{"formula": "gaseous B(GeH3)Cl2", "case": "name: dichloro(germyl)borane", "xc": "binary-encounter-Bethe (BEB) theory on Hartree-Fock orbitals with an ωB97M-V threshold", "remark": "not checked against measurements", "peak electron-impact total ionization cross section (TICS) [Å²]": 12.1, "incident electron energy at maximum ionization cross section [eV]": 67}
{"formula": "Mo on free-standing graphene with a 21.8° tilt GB (5-7 defects)", "case": "at the site where it adsorbs", "xc": "r2SCAN+rVV10", "remark": "the spin state depends on the k-mesh", "Mo magnetic moment (Hirshfeld) [μ_B]": 4.69, "N↑ − N↓ [μ_B]": 5.01}
{"formula": "SiO2 on the polar faces of 4H-SiC", "case": "O atom (bonded to 2 Si at 1.59 to 1.61 Å with an angle of 153°; 4.7 Å into the amorphous SiO2 from the interface at the Si face (0001) of 4H-SiC) in a stack", "xc": "HSE06 ΔSCF", "remark": "atoms' shifts narrowly missed their lab check; one small model of the interface", "O 1s BE shift (reference: mean peak position inside the amorphous SiO2 film) [eV]": -0.27}
{"formula": "a-Si3N4 with 4.3 NH2/nm² and 4.3 NH/nm²", "case": "reaction Ru(tmm)(CO)3 → Ru(tmm)(CO)2* + CO (Ru(tmm)(CO)3 = tricarbonyl(trimethylenemethane)ruthenium) at a full inhibitor layer of HCOOH (bound by HCOOH + NH2* → CHO2* + NH3; 4.3 per nm²), 10 Pa gas pressure, 1.16 nm² cell", "xc": "transition-state theory on HSE06-D3(BJ)//r2SCAN+rVV10", "remark": "not checked against measurements; an unconfirmed saddle; its edge-sharing tetrahedra may be unusually reactive; one patch of a glass that a learned potential made; the slab has a lower form; with estimated vibrations", "base-10 logarithm of the per-site net rate in s⁻¹ at 150 °C, assuming no competing reactions": -14.0, "base-10 logarithm of the per-site net rate in s⁻¹ at 250 °C, assuming no competing reactions": -11.4, "base-10 logarithm of the per-site net rate in s⁻¹ at 350 °C, assuming no competing reactions": -9.6}
{"formula": "AlN(0001) with 75% of the surface Al atoms bearing NH2 and 25% bearing NH3", "case": "reaction N-H* + Mo(MeCp)(CO)2(NO) → N-Mo(CO)2(NO)* + MeCpH (Mo(MeCp)(CO)2(NO) = dicarbonyl(methylcyclopentadienyl)(nitrosyl)molybdenum), 10 Pa gas pressure, 1.00 nm² cell", "xc": "transition-state theory on rev-vdW-DF2//r2SCAN+rVV10", "remark": "this method missed its lab check on sticking probabilities; a higher saddle may lie on the way; the polar slab has an unscreened field; with estimated vibrations", "base-10 logarithm of the per-site net rate in s⁻¹ at 150 °C, assuming no competing reactions": -29.1, "base-10 logarithm of the per-site net rate in s⁻¹ at 250 °C, assuming no competing reactions": -23.7, "base-10 logarithm of the per-site net rate in s⁻¹ at 350 °C, assuming no competing reactions": -20.1, "base-10 logarithm of the per-site net rate in s⁻¹ at 450 °C, assuming no competing reactions": -17.4}
{"formula": "electron-impact ion-pair formation from gas-phase OsBr2 giving OsBr⁺ and Br⁻", "xc": "CCSD(T)//ωB97X-D3(BJ)", "remark": "not checked against measurements", "thermochemical threshold Eth(0 K) [eV]": 8.72}
{"formula": "(101) twin boundary of C54 TiSi2 with an interstitial O atom", "case": "one solute per 0.80 nm² of boundary, lattice parameters ordered a < b < c", "xc": "RPBE", "remark": "not checked against measurements", "ground-state-site segregation energy from an interstitial site in bulk TiSi2 (negative if energetically favourable) [eV]": -0.39}
{"formula": "amorphous GaZnO_x (Ga/Zn = 5/1)", "case": "nearest metal to an H on metal at an O vacancy holding two H (charge 0)", "xc": "HSE06 ΔSCF on r2SCAN geometries", "remark": "not checked against measurements; a learned potential made the glass", "Ga 2p ⟨ΔEb⟩ over 4 Ga sites (zero at the mean Ga binding energy of the film without defects) [eV]": -0.04, "Ga 2p CLS (min. of 4 Ga sites, site BE minus average Ga BE in the defect-free film) [eV]": -0.27, "Ga 2p chemical shift with respect to the average Ga 2p binding energy in the defect-free film, highest of 4 sites where that atom is gallium [eV]": 0.20, "dispersion (1 s.d.) of gallium 2p core-level shifts among the 4 such sites occupied by gallium [eV]": 0.24}
{"formula": "e + RhFCl → F + RhCl+ + 2e (dissociative ionization, gas phase)", "xc": "r2SCAN-D4//ωB97X-D3(BJ)", "remark": "not checked against measurements", "thermochemical threshold Eth(0 K) [eV]": 13.00}
{"formula": "wurtzite-type Al0.67Sc0.33N(0001) capacitor with C-terminated TaC(111) electrodes at zero bias", "case": "thickness: 8 cation planes, alloy ordering: zigzag chains of the minority cation, electrodes: B1 TaC strained to the film, model: abrupt, single-domain, interface: the one P points away from", "xc": "r2SCAN+rVV10", "remark": "not checked against measurements", "d_int (last cation plane of the film to first plane of the electrode) [Å]": 1.83, "Δz_buckling (first electrode layer) [Å]": 0.05, "QTAIM charge per unit area on the closer half of the electrode [e/nm²]": 1.44, "mean Bader charge on the outermost nitrogen atoms of the film [e]": -1.81, "signed distance from the film's outermost cation plane to its outermost nitrogen atom (outward positive) [Å]": 0.43}
{"formula": "the gas-phase dissociation PH(NMe2)⁺ → P(NMe2) + H⁺", "xc": "ωB97M-V//ωB97X-D3(BJ)", "remark": "not checked against measurements", "D(0 K) [eV]": 9.91}
{"formula": "interstitially C-doped asymmetric Σ75 52.2° (3 -4 0)/(2 -11 10) GB of CsCl-type RuAl", "case": "stability rank 40 (of 125 sites, from the most stable down) by ML interatomic potential, 0.75 solute atoms per nm² of area", "xc": "PBEsol + Landauer transport", "remark": "the same calculation in r2SCAN missed its lab check on pure metals' clean boundaries; the solute changed the boundary's structure", "solute-induced increase in specific grain boundary resistance [fΩ m²]": 0.217, "resistance–area product (RA) [fΩ m²]": 1.50, "average electron reflection coefficient, incident from the (3 -4 0) grain [%]": 67.1, "average electron reflection coefficient, incident from the (2 -11 10) grain [%]": 67.2, "conductance per area from the Landauer formula [×10¹⁵ S/m²]": 0.4485}
{"formula": "substrate-free HfO2 film with a thickness of 6 cation layers, cut parallel to the (001) plane of the polar Pca21 crystal", "case": "polar axis [001], 1×2 slab with 2 OH⁻ added to the positively poled face and 2 H⁺ to the negatively poled face, 2 Hf replaced by Sm and 1 O removed per 52 Å² cell, Sm in the outermost cation layer of the negatively poled face", "xc": "r2SCAN on r2SCAN+rVV10 geometries", "remark": "the same calculation in r2SCAN+rVV10 missed its lab check; the doped film is only metastable with the dopants in the middle", "segregation energy from the film's middle (negative if favorable) [eV per Sm]": -0.445}
{"formula": "diamond cubic silicon", "case": "complex formed by substitutional Sn and an interstitial C atom, charge +1, spin 1/2, about Cs symmetry, nucleus: Si with 1 C at 1.78 Å and 3 Si at 2.31 to 2.65 Å, 1.78 Å from the atom with the most spin", "xc": "HSE06", "remark": "sensitive to the k-mesh; rough, as it's sensitive to the k-mesh; the isotropic part lacks core polarization", "²⁹Si A-tensor principal component of least magnitude [MHz]": 37.0, "middle principal silicon-29 HFC value by magnitude [MHz]": 39.7, "largest-magnitude principal component of A(²⁹Si) [MHz]": 39.8}
{"formula": "Y_Hf–V_O complex at the 180° (010) domain wall in orthorhombic Pca2_1 HfO2", "case": "tetragonal distortion in antiphase across a Pbca-like boundary, polar layers not offset, net charge +1, pair at nonpolar parent coordinates (0, 0, 0) and (0.25, -0.25, 0.25), O site of coordination number 3, 53 Å² of boundary per pair, boundary motion with O traversing the cation plane", "xc": "LDA on r2SCAN+rVV10 geometries", "remark": "not checked against measurements; uncorrected for its images' field, which can attract the wall", "Ea for the wall step through the defect, easier direction [eV]": 0.883, "energy barrier for the domain wall to step through the defect in the harder direction [eV]": 0.984, "largest overall uphill energy for the domain wall to get past the defect, easier of the two directions [eV]": 0.957, "highest overall energy barrier for domain-wall motion past the defect in the harder direction [eV]": 0.984}
{"formula": "an isolated pair of neutral Sn and Tl atoms", "case": "lowest electronic state found, relative to the separate atoms", "xc": "scalar-relativistic CCSD(T)", "remark": "not checked against measurements", "interaction potential at an internuclear distance of 0.9 Å [eV]": 547.6, "interaction potential at an internuclear distance of 1 Å [eV]": 350.4, "interaction potential at an internuclear distance of 1.1 Å [eV]": 226.0}